Compound  Space group  Case  Theory  Result
wurtzite MgTe  -  -1.5% equibiaxial strain in (0001)  r2SCAN  energy relative to the unstrained cell 3.253 meV/atom; mean in-plane stress, positive in tension -1.043 GPa
CaO4Ru  I4_1/a  -0.5% equibiaxial strain in (001)  MACE-MPA-0 (machine-learned potential)  energy relative to the unstrained cell 0.258 meV/atom; mean in-plane stress, positive in tension -0.614 GPa
wakefieldite (O4VY)  -  [001]–[100] shear strain: +3%  MACE-MPA-0+D3(BJ) (machine-learned potential)  energy relative to the unstrained cell 1.545 meV/atom; shear stress 1.187 GPa
monoclinic Ge2In2O7  -  +1.5% equibiaxial strain in (001)  GAM  energy relative to the unstrained cell 2.899 meV/atom; mean in-plane stress, positive in tension 2.518 GPa